First-principles data

Ho3NiGe2 (Pnma, #62) by r²SCAN → average Bader volume per Ho atom 18.1 Å^3, average Bader volume per Ni atom 18.1 Å^3, average Bader volume per Ge atom 28.9 Å^3
ScZr2In3 (Cmmm) by r²SCAN → average Bader volume per Sc atom 13.5 Å^3, average Bader volume per Zr atom 18.8 Å^3, average Bader volume per In atom 27.1 Å^3
Li2Nb2OsIrGa2 (P-4m2, #115) by r²SCAN → average Bader volume per Li atom 3.0 Å^3, average Bader volume per Nb atom 15.0 Å^3, average Bader volume per Os atom 24.1 Å^3, average Bader volume per Ir atom 24.7 Å^3, average Bader volume per Ga atom 15.3 Å^3
La4AsSeS2 (P2/m, #10) by r2SCAN+rVV10 → average Bader volume per La atom 22.9 Å^3, average Bader volume per As atom 34.0 Å^3, average Bader volume per Se atom 32.6 Å^3, average Bader volume per S atom 28.8 Å^3
P4N3Cl11 (R3, #146) by r2SCAN+rVV10 → average Bader volume per P atom 5.1 Å^3, average Bader volume per N atom 18.5 Å^3, average Bader volume per Cl atom 31.5 Å^3
La3Pt8Zn (R3m, #160) by r²SCAN → average Bader volume per La atom 19.4 Å^3, average Bader volume per Pt atom 19.8 Å^3, average Bader volume per Zn atom 15.9 Å^3
K2Na2TeS (P4mm, #99) by r2SCAN+rVV10 → average Bader volume per K atom 24.2 Å^3, average Bader volume per Na atom 10.1 Å^3, average Bader volume per Te atom 61.1 Å^3, average Bader volume per S atom 48.5 Å^3
Au2SbSe (R-3m, #166) by r²SCAN → average Bader volume per Au atom 22.1 Å^3, average Bader volume per Sb atom 21.0 Å^3, average Bader volume per Se atom 21.6 Å^3
Ca3CmTi4O12 (Pm, #6) by r2SCAN+U → average Bader volume per Ca atom 11.4 Å^3, ⟨V_Bader⟩(Cm) 16.0 Å^3, average Bader volume per Ti atom 6.9 Å^3, average Bader volume per O atom 12.5 Å^3
Sc3Ag2In3 (P-62m, #189) by r²SCAN → average Bader volume per Sc atom 12.4 Å^3, average Bader volume per Ag atom 25.3 Å^3, average Bader volume per In atom 27.8 Å^3
Ir2ZrSn (P63/mmc, #194) by r²SCAN → average Bader volume per Zr atom 13.3 Å^3, average Bader volume per Ir atom 21.4 Å^3, average Bader volume per Sn atom 16.8 Å^3
MgHfIn2 (P4/mmm, #123) by r²SCAN → average Bader volume per Mg atom 7.5 Å^3, average Bader volume per Hf atom 19.0 Å^3, average Bader volume per In atom 30.5 Å^3
scandium thiophosphate (P21/c, #14) by r2SCAN+rVV10 → average Bader volume per Sc atom 10.5 Å^3, average Bader volume per P atom 9.6 Å^3, average Bader volume per S atom 27.7 Å^3
Cs3Bi2PuTe6 (C2/m) by r2SCAN+rVV10 → average Bader volume per Cs atom 40.7 Å^3, average Bader volume per Bi atom 27.0 Å^3, average Bader volume per Pu atom 24.0 Å^3, average Bader volume per Te atom 47.9 Å^3
La2MgHf (P4/mmm, #123) by r²SCAN → average Bader volume per La atom 29.9 Å^3, average Bader volume per Mg atom 27.5 Å^3, average Bader volume per Hf atom 31.7 Å^3
CaAgIn4 (Cmcm, #63) by r²SCAN → average Bader volume per Ca atom 15.8 Å^3, average Bader volume per Ag atom 23.2 Å^3, average Bader volume per In atom 27.4 Å^3
Rb2SrOs2O7 (I4/mmm, #139) by r²SCAN → average Bader volume per Rb atom 23.2 Å^3, average Bader volume per Sr atom 15.3 Å^3, average Bader volume per Os atom 10.6 Å^3, average Bader volume per O atom 12.6 Å^3
SrRhInSn (R3m, #160) by r²SCAN → average Bader volume per Sr atom 21.3 Å^3, average Bader volume per Rh atom 26.5 Å^3, average Bader volume per In atom 26.0 Å^3, average Bader volume per Sn atom 31.6 Å^3
Y2AgAl (P4/mmm, #123) by r²SCAN → average Bader volume per Y atom 17.5 Å^3, average Bader volume per Ag atom 29.9 Å^3, average Bader volume per Al atom 31.2 Å^3
Y4GaAl (C2/c, #15) by r²SCAN → average Bader volume per Y atom 23.0 Å^3, average Bader volume per Ga atom 33.0 Å^3, average Bader volume per Al atom 43.3 Å^3
Li3Mn2PaSe6 (C2/m, #12) by r²SCAN → average Bader volume per Li atom 3.9 Å^3, average Bader volume per Mn atom 12.6 Å^3, average Bader volume per Pa atom 19.4 Å^3, average Bader volume per Se atom 32.9 Å^3
W2NiB2 (P4/mbm, #127) by r²SCAN → average Bader volume per W atom 12.5 Å^3, average Bader volume per Ni atom 10.1 Å^3, average Bader volume per B atom 8.2 Å^3
hafnium(IV) chloride (C2/c, #15) by r2SCAN+rVV10 → average Bader volume per Hf atom 11.7 Å^3, average Bader volume per Cl atom 30.5 Å^3
MgZn2TeO6 (C2/c, #15) by r²SCAN → average Bader volume per Mg atom 4.7 Å^3, average Bader volume per Zn atom 10.4 Å^3, average Bader volume per Te atom 8.5 Å^3, average Bader volume per O atom 13.3 Å^3